Q: What does r2SCAN+U give for SnV(PO4)2 (P21/m)?
A: The volume is 12 Å³ per atom.

Q: What does r2SCAN give for orthorhombic LaPd$_{10}$Pt$_{2}$ (Fmmm)?
A: The volume is 17 Å³ per atom.

Q: What does r2SCAN give for Ir2CoGa (P4/mmm)?
A: The volume is 13 Å³ per atom.

Q: What does r2SCAN give for AlCu₂MnSe₄ (#121)?
A: The volume is 22 Å³ per atom.

Q: What does r2SCAN give for AgNpO4 (P21/c)?
A: The volume is 15 Å³ per atom.

Task: estimate the r2SCAN result for tetragonal Ca$_{2}$NiAuN (P4/mmm).
Answer: volume 18 Å³ per atom

Task: estimate the r2SCAN result for tetragonal MgInSn$_{2}$ (P4/mmm).
Answer: volume 25 Å³ per atom

Task: estimate the r2SCAN result for cubic NaEuMnH$_{6}$ (F-43m).
Answer: volume 10 Å³ per atom

Task: estimate the r2SCAN+rVV10 result for monoclinic Y$_{4}$BiTe$_{2}$Se (P2/m).
Answer: volume 28 Å³ per atom

Q: What does r2SCAN give for Eu5Nb4O15 (P-3m1)?
A: The volume is 13 Å³ per atom.

Q: What does r2SCAN give for rhombohedral K$_{2}$Pu(BO$_{3}$)$_{2}$ (R-3m)?
A: The volume is 14 Å³ per atom.

Task: estimate the r2SCAN result for RhIn3 (Pnma).
Answer: volume 21 Å³ per atom

Task: estimate the r2SCAN result for tetragonal Pt$_{9}$ZnAl$_{2}$ (P4/mmm).
Answer: volume 15 Å³ per atom

Task: estimate the r2SCAN result for orthorhombic HfZrAs$_{2}$S$_{2}$ (Imm2).
Answer: volume 19 Å³ per atom

Q: What does r2SCAN give for orthorhombic ZrRhIrPt (Pmmm)?
A: The volume is 16 Å³ per atom.

Task: estimate the r2SCAN result for tetragonal RhIrCu (P4/nmm).
Answer: volume 13 Å³ per atom